compound & space group & system & functional & result \\
\hline
4H-SiC & - & As_Si-Sc_Si associate, 4H polytype, charge 0, on the Si site with 4 C at 1.89 to 1.90 Å and the Si site with 4 C at 1.88 to 1.89 Å, atom: As with 4 C at 1.88 to 1.94 Å, part of the defect & r2SCAN meta-GGA & ground-state Bader charge of As 1.30 e \\
CuAu-I ordered In0.5Ga0.5As & P-4m2 & Pt_Ga, In and Ga in alternate (001) planes (the real alloy is mostly random), charge -1, atom: As with 1 Ga at 2.43 Å, 1 Pt at 2.43 Å and 2 In at 2.64 Å, 2.4 Å from the defect & r2SCAN meta-GGA & ground-state Bader charge of As -0.41 e; shift in the QTAIM atomic charge of As from its value in the defect-free crystal 0.28 e \\